DFT results

compound; space group; system; theory; remark; result
GaAl₃AsSb₃; Amm2; P = 4 GPa; PBE0; -; average volume per atom 26.0 A^3/atom
HfNi₅; Cmmm; -; MACE-MPA-0 (machine-learned potential); -; average volume per atom 12.3 A^3/atom
Ca₂Pd₃Si; R3̄m; -; PBEsol; -; lowest optical-branch frequency at the BZ center (negative for an imaginary mode) 85.31 cm^-1
TaIr5; Cmmm; -; LDA; -; density of states within about 0.2 eV of the Fermi energy 0.616 states/eV per atom
CaAl₂C₂; P3̄m1; -; rSCAN; -; harmonic mean of the directional hole effective masses 0.466 m0
Heusler VCo₂Al; -; -; SevenNet-0 (machine-learned potential); without LO-TO splitting; highest optical phonon frequency at Γ 264 cm^-1
Cd₇S₄Te₃; Imm2; -; r²SCAN; -; formation energy per atom -0.68 eV/atom
Cd₂Sn₂ZnSe₅; R3m; -; Hartree-Fock; doubtful: it relaxed to a cell whose proportions differ from the given one's by over 8%; calculated lowest direct bandgap 4.705 eV
Na₂ZrAs₂; P3̄m1; -; M06-SX; -; calculated band gap 0.54 eV
Ba₂Cu₂Cd₂S₅; C2/m; -; PBEsol; -; average volume per atom 22.1 A^3/atom
TaMo₂SiC₄; P3m1; -; r²SCAN+SOC; -; calculated band gap 0.00 eV
Al₃In₂As₅; Imm2; -; PET-MAD-S 1.6 (machine-learned potential); -; "modulus of rigidity (Hill average) 33.33 GPa; aggregate Young's modulus Y (VRH) 84.93 GPa; Hill-averaged Poisson ratio 0.274; Vickers hardness HV from an empirical formula 5.033 GPa; vL (polycrystal) 4.847 km/s; polycrystalline transverse sound velocity 2.703 km/s"
In₃Ga₃S₃TeSe₂; P31m; -; r²SCAN+D3(BJ); -; electron effective mass 0.18 m0
Ru₂Ga₂Ge; P3̄m1; -; PBEsol; -; formation energy per atom -0.22 eV/atom
Hf₃In; Pm3̄n; -; HSE06; -; formation energy per atom -0.11 eV/atom
β-TeO₃; -; uniaxial strain ∥ [0001]: -0.8%; r²SCAN; doubtful: two programs disagree under PBEsol; calculated lowest direct bandgap 2.018 eV